Calculated properties

Pb7Sn3 in C2/m, +2% biaxial strain in the (001) plane by r2SCAN => min. optical phonon freq. at Γ (imag. as negative) 16.84 1/cm
sodium lanthanum gold antimonide NaLaAuSb in F-43m, #216 by PBEsol => min. optical phonon freq. at Γ (imag. as negative) 53.80 1/cm, mean phonon thermal conductivity κ_ph at a temperature of 300 K 0.567 W m⁻¹ K⁻¹, isotopically pure lattice thermal conductivity κ_pure at 300 K, averaged over x, y and z 0.567 W m⁻¹ K⁻¹
LaBiGa2O6 in R3 by PBEsol => min. optical phonon freq. at Γ (imag. as negative) 89.69 1/cm
manganese rhodium fluoride MnRhF6 in R-3, #148, at the lattice parameters of CoRhF6 by r2SCAN (remark: doubtful: the run may have ended in a false, metastable or unconverged electronic or spin state) => min. optical phonon freq. at Γ (imag. as negative) -1318 1/cm
BaY4Ca in P4/mmm by SevenNet-0 (machine-learned potential) => min. optical phonon freq. at Γ (imag. as negative) 21.94 1/cm
CsRbSn2O3 in R-3m, -1.6% biaxial strain in the (10-10) plane by r2SCAN => min. optical phonon freq. at Γ (imag. as negative) 52.77 1/cm
aluminum arsenate (AlAsO4) in P2/c, #13 by CHGNet 0.3.0 (machine-learned potential) => min. optical phonon freq. at Γ (imag. as negative) 181.1 1/cm
Sc2Ni2Zn intermetallic in Immm, #71 by MACE-MPA-0 (machine-learned potential) => min. optical phonon freq. at Γ (imag. as negative) 95.29 1/cm
wurtzite CdSe in P63mc, +1.5% uniaxial strain along [11-20] by PBEsol => min. optical phonon freq. at Γ (imag. as negative) 32.99 1/cm
Sc2FeRuIn2 in Amm2, +3.6% uniaxial strain along [100], other dimensions held by MACE-MPA-0 (machine-learned potential) => min. optical phonon freq. at Γ (imag. as negative) 72.12 1/cm
CuAuSn intermetallic in R-3m, #166 by PBEsol => min. optical phonon freq. at Γ (imag. as negative) 33.71 1/cm
Hf2MnRh intermetallic in P4/mmm, #123, -0.8% [110] uniaxial strain by SevenNet-l3i5 (machine-learned potential) => min. optical phonon freq. at Γ (imag. as negative) 28.18 1/cm
Cd4MgBeSe5Te in Cm, #8 by PBEsol => min. optical phonon freq. at Γ (imag. as negative) 31.81 1/cm
MgZn3Se4 in R3m, on the lattice of CdZn3Se4 by r2SCAN => min. optical phonon freq. at Γ (imag. as negative) 41.39 1/cm
silver strontium bromide AgSr2Br5 in C2/c, #15 by PET-OMat-S (machine-learned potential) => min. optical phonon freq. at Γ (imag. as negative) 26.29 1/cm
ZrTe2 in R-3m, +1% biaxial strain in the (0001) plane by LDA => min. optical phonon freq. at Γ (imag. as negative) 99.00 1/cm